{"compound": "La3Ni4Si2", "space_group": "C2/m", "system": "(010) surface, 8.0 Å film", "method": "PBEsol", "computed band gap [eV]": 0.00}
{"compound": "Fe2CoNi3", "space_group": "P-3m1", "system": "(11-20) facet, t_film = 4.9 Å", "method": "HSE06", "remark": "doubtful: the cells may be in different spin or electronic states, so their differences needn't come from the stated change", "density of states within about 0.2 eV of the Fermi level [states/eV per atom]": 0.234, "spin polarisation near the Fermi level [%]": 34.79, "largest spin moment on one atom [μB]": 3.333}
{"compound": "Cd3SeTe2", "space_group": "P-4m2", "system": "point defect As_Te (site 2 of 3), 1/8 substitution", "method": "r2SCAN", "lattice constant a [Å]": 4.479, "lattice constant c [Å]": 19.36, "mean distance from the doped site to its 4 nearest neighbours [Å]": 2.613, "change in volume per atom [%]": -1.956}
{"compound": "HfTa2N", "space_group": "P4/nmm", "system": "(100) facet, t_film = 6.5 Å", "method": "PET-OMAD-S (machine-learned potential)", "surface energy [J/m²]": 2.61}
{"compound": "Fe2Si", "space_group": "P-3m1", "system": "Mo substituting for Fe (next to 2 Fe and 6 Si), 1 in 24", "method": "BEEF-vdW", "density of states within about 0.4 eV of the Fermi level [states/eV per atom]": 0.723, "spin polarisation near the Fermi level [%]": 12.42, "net spin moment of the cell [μB]": 26.27, "largest spin moment on one atom [μB]": 2.599}
{"compound": "Pt6Ni2Al", "system": "(001) film, around 8 Å in thickness, indices relative to the ordered structure's axes, outermost Pt exchanged for Pd", "method": "HSE06", "density of states within about 0.2 eV of the Fermi level [states/eV per atom]": 0.406, "spin polarisation near the Fermi level [%]": -17.62, "largest spin moment on one atom [μB]": 1.424}
{"compound": "ZnInGa", "system": "(001) film, around 12 Å in thickness, indices relative to the ordered structure's axes, outermost Ga exchanged for Al", "method": "HSE03", "remark": "doubtful", "work function [eV]": 3.77}
{"compound": "4Hb-TaS2", "method": "r²SCAN+D3(BJ)", "density of states within about 0.4 eV of the Fermi level [states/eV per atom]": 0.506}
{"compound": "Ca2FeO3Br", "space_group": "P4/nmm", "method": "BEEF-vdW", "remark": "not the ground state; doubtful: it includes the strain energy of another functional's geometry", "formation energy [eV per atom]": -2.26}
{"compound": "Pt5Se8Te2", "space_group": "P-3m1", "system": "neutral Pt vacancy (site 2 of 3), 45-atom cell, from the pure elements", "method": "rVV10", "formation energy [eV]": 1.78}
{"compound": "KFeSe2", "space_group": "C2/c", "method": "r2SCAN", "computed widest gap near the Fermi level [eV]": 1.047, "computed gap between filled and empty levels [eV]": 1.047}
{"compound": "InGaZnO4", "space_group": "R3m", "system": "point defect W_Ga, 1/4 substitution", "method": "r2SCAN", "remark": "doubtful: the moment doesn't fit the electron count, so bands are partly filled on this k-mesh", "computed widest gap near the Fermi level [eV]": 1.712, "computed gap between filled and empty levels [eV]": 0.000, "measured": "undoped InGaZnO4 (R-3m): band gap 3.5 eV (single crystal)"}